[SevenNet-l3i5 (machine-learned potential)] Pt2IrCoSi2 in P-4m2, no. 115: alloy formation enthalpy from the P4/nmm parent compounds CoPtSi and IrPtSi = -7.665 meV/atom